Computed values

HSE06+D3 gives a two-dimensional structure of Sb2S2Te (2L, parallel, top-layer S over bottom-layer Te) a calculated band gap of 1.42 eV.